DFT results

* Y3HfCo8 in R3m: r²SCAN site moments (Hf) -0.39 μB